First-principles data

Formula	Symmetry	Theory	Remark	Energy of mixing from Mn2FeGe3 and Mn2FeSi3 in the Cmmm structure [meV/atom]
orthorhombic ordered Mn2FeSi1.5Ge1.5	Imm2	HSE06	doubtful	31.80